First-principles data

A C atom (bonded to 2 H, N and C; C-N 1.47 Å, C-C 1.52 Å; one of 5 alike) of intact adsorbed Hf(NEt2)4 on clean (110) surface of molybdenum (areal coverage of 0.65 per square nanometer) was studied in PBEsol ΔSCF on r2SCAN+rVV10 geometries (remark: not checked against measurements), where its core-level C 1s binding-energy shift (relative to C bonded to 2 H, N and C in gaseous Hf(NEt2)4, a mean over 8 such atoms, after adding the adsorbate-free surface's work function) equals -0.31 eV.
Within RPBE//rev-vdW-DF2, the reaction Ir(EtCp)(cod)* → Ir(EtCp)* + cod* on Ir(111) precovered with 1.2 (EtCp) per nm² (1.61 nm² cell, cod: 1,5-cyclooctadiene) (remark: a lower path, on which other bonds change too, may exist; DFT didn't follow the whole path) is found to have an apparent activation barrier, referenced to the gas-phase reactant of 3.29 eV.
hexagonal MoS2 (2H, P63/mmc) with 6.25% Sb occupancy of the S site (2.3×10²¹ Sb atoms/cm³) (non-SOC calculation, bulk layered phase, ordered array of charge-neutral dopants, undoped lattice constants from r2SCAN+rVV10) was studied in LAK on r2SCAN+rVV10 geometries (remark: not checked against measurements), where its theoretical forbidden energy gap of the dopant-free host equals 1.080 eV.
Within HSE06, the Ca–Cu complex (Ca_Al–Cu_i) in α-alumina (R-3c) (charge +1, spin 1/2, about C1 symmetry, nucleus: Al with 6 O at 1.81 to 2.01 Å and 1 Cu at 2.23 Å, 2.23 Å from the atom with the most spin) (remark: the isotropic part lacks core polarization) is found to have an isotropic hyperfine parameter a for ²⁷Al of -6.23 MHz and a ²⁷Al anisotropic hyperfine constant b (A∥ = a + 2b) of 0.92 MHz.
Within r²SCAN, the Si–vacancy complex (Si_In–V_In) in CuAu-I ordered In0.5Ga0.5As (In and Ga in alternate (001) planes (the real alloy is mostly random), charge -2, Cs symmetry, local vibrational mode: the 3rd highest of 3) is found to have a ²⁸Si→³⁰Si isotope shift of the harmonic frequency for the defect's Si atom of -9.2 cm^-1.
Within rev-vdW-DF2, In(CH3)3 adsorbate on the bare Ag(111) surface (molecular adsorption, coverage 0.87 nm⁻²) (remark: the same calculation in r2SCAN+rVV10 missed its lab check) is found to have a ΔE_ads (negative means binding) of -0.72 eV.
An O atom (bonded to 1 In and 3 Zn; 3.51 Å from the defect) at interstitial H (charge +1; as a hydroxyl; nearest metals Zn at 2.4 Å, In at 2.5 Å, Zn at 2.5 Å, In at 2.9 Å and Zn at 3.1 Å) in amorphous ternary oxide containing indium and zinc in a mole ratio of 2 to 1 was studied in r²SCAN (remark: not checked against measurements; a learned potential made the glass; without the cell's charged background, about 0.2 eV higher per unit of positive charge; with the core hole its sign may differ), where its initial-state contribution to the O 1s binding energy shift from the average over O atoms in the defect-free film equals 0.04 eV and its initial-state chemical shift of the O 1s XPS binding energy from the same atom's defect-free value equals 0.14 eV.
a near-interface Si dangling bond backbonded to 2 Si + 1 O, SiO2 on Si(001), model 3 (0.7 Å into the Si from interface 2, total charge 0, reaction: Si-H + HF → Si-F + H2) was studied in HSE06 + transition-state theory with a kT/h prefactor (remark: one path at one site in one model; an end point may not be fully relaxed; not checked against measurements), where its common logarithm of the forward rate coefficient in s⁻¹, with zero-point correction, at 125 °C equals -2.6 and its common logarithm of the forward rate coefficient in s⁻¹, with zero-point correction, at 400 °C equals 4.0.
interstitial F at the coincidence interface of Si-terminated CoSi2(111) with two sheets of graphene (one solute atom per 1.10 nm², matched at 3:7 surface cells, rotated by 10.9°, graphene strained by 0.1% and 0.1%) was studied in r2SCAN+rVV10 (remark: not checked against measurements; an idealized interface, with no sites tried inside the graphene), where its free-surface segregation energy from its most stable form, which pushes one Co off its site into an interstice, in bulk CoSi2 (negative if bound) (solute on the CoSi2 fracture surface) equals -3.17 eV.
Within RPBE//rev-vdW-DF2, the reaction Ru(tmm)(CO)3* → Ru(CO)3* + tmm* on Ru(10-15) precovered with 2.4 tmm per nm² (1.69 nm² cell, tmm: trimethylenemethane) (remark: the barrier may be far too high, as the path may not begin at the reactant's lowest pose; the clean surface's value is doubtful) is found to have a ΔETS relative to the clean surface (gas-phase reference for both) of 3.67 eV.
SiH2F* dissociation to SiH2* + F* at the (111) surface of platinum was studied in rev-vdW-DF2 (remark: this method missed its lab check; only an estimate, as no saddle converged; further bonds break past the saddle; the top lies below the separated reactants or products), where its intrinsic activation energy of the surface step, from the adsorbed reactant equals 0.73 eV.
gaseous BCl2(NiPr2) (name: dichloro(diisopropylamino)borane) was studied in r2SCAN-D4//ωB97X-D3(BJ) (remark: this method's mean absolute error is over its lab check's limit), where its vertical ionization potential equals 8.81 eV.
Within r2SCAN on HSE06 geometries, the P–Sc complex (P_Si–Sc_Si) in 4H-silicon carbide (4H polytype, charge +1, spin 1/2, on the quasi-cubic site of Si and the quasi-cubic site of Si, about C1 symmetry, nucleus: C with 4 Si at 1.87 to 1.90 Å, 2.81 Å from the atom with the most spin) is found to have a N↑ − N↓ in the atom's Voronoi cell of 0.064 electrons.
Within r²SCAN, interstitial P (P_i) in titanium nitride (Fm-3m) (host N forced off its site and replaced there by P, exposed to 1 bar PH3 + 1 bar H2, compound formation suppressed) (remark: not checked against measurements; the small cell strains the interstitial, raising its energy) is found to have a log10 of the equilibrium concentration of dissolved P in atoms per host atom at 100 °C of -111.7, a log10 of the equilibrium concentration of dissolved P in atoms per host atom at 400 °C of -61.4 and a log10 of the equilibrium concentration of dissolved P in atoms per host atom at 800 °C of -38.0.
A substitutional Pt impurity at the Ge site (Pt_Ge) in argutite (germanium dioxide) was studied in DD-RSH-CAM, where its zero-phonon line energy E_ZPL for capture of an electron by the defect with charge +1 equals 4.13 eV, its Franck–Condon shift for electron capture at charge +1 equals 0.83 eV, its ⟨ħω⟩ (e⁻ capture, initial q = +1) equals 93 meV, its Huang–Rhys factor (lower bound) for electron capture in the +1 charge state equals 8.9, its classical barrier for nonradiative electron capture in the +1 charge state equals 3.29 eV and its free-to-bound emission peak (radiative electron capture, initial q = +1) equals 3.30 eV.
Within transition-state theory with Eckart tunneling on CCSD(T)//ωB97X-D3(BJ), the protonolysis reaction Ga(CH3)(OH)2(g) + H2O(g) → Ga(OH)3(g) + CH4(g) (remark: the same calculation in ωB97M-V missed its lab check on rates; its basis overbinds saddles with such heavy atoms, so the barrier is probably too low) is found to have a log10 of the high-pressure-limit rate constant (cm³ molecule⁻¹ s⁻¹) at 100 °C of -23.7, a log10 of the high-pressure-limit rate constant (cm³ molecule⁻¹ s⁻¹) at 200 °C of -21.7, a log10 of the high-pressure-limit rate constant (cm³ molecule⁻¹ s⁻¹) at 300 °C of -20.2 and a log10 of the high-pressure-limit rate constant (cm³ molecule⁻¹ s⁻¹) at 400 °C of -19.1.
Fe diffusing interstitially in titanium carbide (Fm-3m) was studied in r²SCAN, where its Bader charge of Fe in the lowest-energy configuration equals 0.46 e, its magnetic moment of the iron atom in the minimum-energy configuration equals 1.69 Bohr magnetons, its ΔV_rel (ground state) equals 18.2 Å3, its minimum Fe-C distance in the ground state equals 1.88 Å and its minimum Fe-Ti distance in the ground state equals 2.21 Å.
Within LAK on r2SCAN geometries, an O atom (bonded to 4 In; 3.30 Å from the defect) at an O vacancy holding two H (charge +2; as one H on metal and a hydroxyl; the missing O was bonded to 4 In; nearest metals In at 2.1 Å, In at 2.3 Å, In at 2.5 Å, In at 2.6 Å and Ga at 3.3 Å) in a-InGaZnO (In:Ga:Zn = 4:1:1) (remark: such values missed their lab check; a learned potential made the glass) is found to have a ¹⁷O quadrupole coupling constant (C_Q) of 2.76 MHz.
gaseous CdC14H28N2S4 in the saturated vapor over solid Cd2(C7H14NS2)4 (C7H14NS2 has SMILES CC(C)N(C(=S)[S-])C(C)C) (P21/c phase, molecular solid, 2 formula units in each primitive cell) was studied in rev-vdW-DF2 (remark: this method missed its lab check on differences between like compounds; melting and decomposition are ignored; this method overstates metal-organics' vapor pressures, on average over tenfold; this functional's sublimation energies depend on the pseudopotentials), where its equilibrium mole fraction at the temperature corresponding to a vapor pressure of 1 mmHg equals 1.
A substitutional P impurity at the O site (P_O) in beta-gallium oxide (4-fold Ga-coordinated O site, mean distance 2.01 Å, total magnetic moment 1 μB for q = +4 and 0 μB for q = +3) was studied in HSE06 + one-dimensional multiphonon theory (remark: it has rearranged away from the named sites; one charge is never the lowest (negative U); the same atoms are lower as another defect; an unsure charge correction; one vibration describes it poorly; other routes probably dominate; such values missed their lab check badly, and real capture can be far faster), where its direct MPE electron capture cross section at 300 K (initial charge +4) equals 2.9e-17 cm², its direct MPE electron capture cross section at 150 K (initial charge +4) equals 3.2e-17 cm², its direct MPE electron capture cross section at 450 K (initial charge +4) equals 3.7e-17 cm², its electron trapping coefficient at 300 K via direct multiphonon emission, trap charge state +4 prior to capture equals 6.4e-10 cm³/s and its Ea of the electron capture cross section around 300 K, defect initially in charge state +4 equals 0.01 eV.
The reaction HF(g) → HF(surface, split or whole) on initially bare rutile SnO2(110), after adsorbing 7.0 HF per nm² (1.29 nm² cell) was studied in r2SCAN+rVV10 (remark: not checked against measurements; sensitive to the slab's thickness), where its integral reaction energy at this coverage, averaged from zero coverage equals -1.65 eV and its mean energy of reaction for raising the coverage from 4.7 per nm² to this value equals -0.72 eV.
An N atom (in C8H24N4Ta; bonded to 2 C and Ta) of the adsorbed product of the step O-H* + Ta(NMe2)5 → O-Ta(NMe2)4* + HNMe2 on hydroxylated cubic bixbyite In2O3(111) (3.4 bridging OH/nm²) (areal coverage of 0.56 per square nanometer) was studied in PBEsol ΔSCF on r2SCAN+rVV10 geometries (remark: its lab check passed, but had no case like this; the product may have lower forms), where its BE(N 1s) relative to E_vac of the surface prior to adsorption (single-line experimental calibration) equals 403.17 eV.
the gas-phase reaction Ag(C5Me5) → Ag + C5Me5 was studied in a collision-limit estimate on CCSD(T)//PBE0-D3(BJ) (remark: not checked against measurements), where its log10 of an upper bound on the high-pressure rate constant in s⁻¹ at 200 °C equals 2.0, its log10 of an upper bound on the high-pressure rate constant in s⁻¹ at 300 °C equals 4.5 and its log10 of an upper bound on the high-pressure rate constant in s⁻¹ at 400 °C equals 6.2.
One impact of a neutral 75 eV Ar atom on Cl-terminated Si(100)-(2×1) (one Cl per dimer atom) (0° incidence, aimed 0.1 Å from the midpoint of the widest opening between the uppermost atoms, line of flight 1.90 Å from a Si atom lying 1.2 Å beneath the top and 0.15 Å from another Si atom lying 2.5 Å beneath the top, T_slab = 0 K, depths below the topmost host atom (negative above)) was studied in r2SCAN molecular dynamics (remark: one trajectory, not a mean), where its kinetic energy of the target slab 523.4 fs into the simulation equals 2.93 eV.